Computed values

1. GaN (wurtzite), In content 4.17% of cation sites, zero external stress, random alloy modelled by one Ga46In2N48 SQS, no domain walls: r2SCAN+rVV10 clamped-ion piezoelectric constant e33 -0.86 C/m², e33 − e33^(0), with e33^(0) the clamped-ion term 1.68 C/m², clamped-ion elastic constant C33 458 GPa
2. polar orthorhombic (Pca21) Hf0.25Zr0.75O2 with uncompensated vacancies on 3.12% of the O sites, stress-free, one quasi-random Zr24Hf8O62 cell, single domain, axis 1 the long one and 3 along the polarization as counted from fluorite: r2SCAN+rVV10 clamped-ion piezoelectric constant e33 0.66 C/m², e33 − e33^(0), with e33^(0) the clamped-ion term -2.60 C/m², clamped-ion elastic constant C33 412 GPa
3. wurtzite-structure GaN containing 16.7 at.% magnesium and 16.7 at.% zirconium relative to total cations, (0001) film, 0% biaxial strain, one Ga32Mg8Zr8N48 SQS, single-domain: r2SCAN+rVV10 clamped-ion piezoelectric constant e33 -0.80 C/m², e33 − e33^(0), with e33^(0) the clamped-ion term 2.63 C/m², clamped-ion elastic constant C33 380 GPa
4. AlN (wurtzite), Sc content 16.7% of cation sites, (0001) film, -2% biaxial strain, one Al40Sc8N48 SQS, single-domain: r2SCAN+rVV10 clamped-ion piezoelectric constant e33 -0.61 C/m², e33 − e33^(0), with e33^(0) the clamped-ion term 2.07 C/m², clamped-ion elastic constant C33 450 GPa
5. polar Pca2₁ phase of ZrO2 with 6.25 cat.% Al and compensating vacancies on 1.56% of O sites, (111) film, -1% biaxial strain, Zr30Al2O63 SQS cell, single domain, axis 1 = long axis, axis 3 ∥ P (fluorite reference): r2SCAN+rVV10 (remark: the polar phase is strongly distorted; functionals disagree widely) clamped-ion piezoelectric constant e33 0.54 C/m², e33 − e33^(0), with e33^(0) the clamped-ion term -2.78 C/m²
6. polar orthorhombic (Pca21) Hf0.5Zr0.5O2 with Mn on 3.12% of the cation sites and compensating vacancies on 1.56% of the O sites, stress-free, one quasi-random Zr16Hf15MnO63 cell, single domain, axis 1 the long one and 3 along the polarization as counted from fluorite: r2SCAN+rVV10 clamped-ion piezoelectric constant e33 0.61 C/m², e33 − e33^(0), with e33^(0) the clamped-ion term -1.96 C/m², clamped-ion elastic constant C33 430 GPa
7. ZnO (wurtzite), Be content 41.7% of cation sites, zero external stress, random alloy modelled by one Zn28Be20O48 SQS, no domain walls: r2SCAN+rVV10 clamped-ion piezoelectric constant e33 -0.63 C/m², e33 − e33^(0), with e33^(0) the clamped-ion term 1.49 C/m², clamped-ion elastic constant C33 387 GPa
8. ZrO2 (Pca2₁) doped with Sn at 25% of the cation sublattice, cell and ions relaxed to zero stress, single Zr24Sn8O64 SQS cell, single-domain state, 1 along the long axis, 3 along P measured from the fluorite phase: r2SCAN+rVV10 clamped-ion piezoelectric constant e33 0.51 C/m², e33 − e33^(0), with e33^(0) the clamped-ion term -3.62 C/m², clamped-ion elastic constant C33 422 GPa
9. ZnO (wurtzite), Mg content 50% of cation sites, (0001) film, +3% biaxial strain, one Zn24Mg24O48 SQS, single-domain: r2SCAN+rVV10 clamped-ion piezoelectric constant e33 -0.24 C/m², e33 − e33^(0), with e33^(0) the clamped-ion term 2.86 C/m², clamped-ion elastic constant C33 236 GPa
10. Al0.67Sc0.33N (wurtzite), Y content 8.33% of cation sites, (0001) film, 0% biaxial strain, one Al28Sc16Y4N48 SQS, single-domain: r2SCAN+rVV10 clamped-ion piezoelectric constant e33 -0.49 C/m², e33 − e33^(0), with e33^(0) the clamped-ion term 3.09 C/m², clamped-ion elastic constant C33 345 GPa
11. GaN (wurtzite), Ge content 18.8% of cation sites, compensating cation vacancies 6.25% of cation sites, zero external stress, random alloy modelled by one Ga36Ge9N48 SQS, no domain walls: r2SCAN+rVV10 clamped-ion piezoelectric constant e33 -0.80 C/m², e33 − e33^(0), with e33^(0) the clamped-ion term 1.59 C/m², clamped-ion elastic constant C33 461 GPa
12. polar orthorhombic (Pca21) HfO2 with Al on 12.5% of the cation sites and compensating vacancies on 3.12% of the O sites, (111) film at -2% biaxial strain, one quasi-random Hf28Al4O62 cell, single domain, axis 1 the long one and 3 along the polarization as counted from fluorite: r2SCAN+rVV10 (remark: a more distorted form of the stress-free polar phase is lower) clamped-ion piezoelectric constant e33 0.52 C/m², e33 − e33^(0), with e33^(0) the clamped-ion term -3.67 C/m², clamped-ion elastic constant C33 478 GPa
13. polar orthorhombic (Pca21) Hf0.5Zr0.5O2 with Ba on 9.38% of the cation sites and compensating vacancies on 4.69% of the O sites, stress-free, one quasi-random Zr15Hf14Ba3O61 cell, single domain, axis 1 the long one and 3 along the polarization as counted from fluorite: r2SCAN+rVV10 (remark: a more distorted form of the stress-free polar phase is lower) clamped-ion piezoelectric constant e33 0.45 C/m², e33 − e33^(0), with e33^(0) the clamped-ion term -2.33 C/m², clamped-ion elastic constant C33 391 GPa
14. wurtzite-structure Al0.83Sc0.17N with 6.25% anion-site occupancy by oxygen and 2.08% charge-compensating metal-site vacancies, zero external stress, random alloy modelled by one Al39Sc8N45O3 SQS, no domain walls: r2SCAN+rVV10 clamped-ion piezoelectric constant e33 -0.47 C/m², e33 − e33^(0), with e33^(0) the clamped-ion term 2.66 C/m², clamped-ion elastic constant C33 406 GPa
15. wurtzite-structure GaN containing 8.33 at.% calcium and 8.33 at.% zirconium relative to total cations, (0001) film, +2% biaxial strain, one Ga40Ca4Zr4N48 SQS, single-domain: r2SCAN+rVV10 clamped-ion piezoelectric constant e33 -0.77 C/m², e33 − e33^(0), with e33^(0) the clamped-ion term 2.28 C/m², clamped-ion elastic constant C33 376 GPa
16. polar orthorhombic (Pca21) Hf0.5Zr0.5O2 with La on 12.5% of the cation sites and Ta on 12.5% of the cation sites, cell and ions relaxed to zero stress, single Hf12Zr12La4Ta4O64 SQS cell, single-domain state, 1 along the long axis, 3 along P measured from the fluorite phase: r2SCAN+rVV10 (remark: the polar phase is strongly distorted) clamped-ion piezoelectric constant e33 0.45 C/m², e33 − e33^(0), with e33^(0) the clamped-ion term -3.27 C/m², clamped-ion elastic constant C33 431 GPa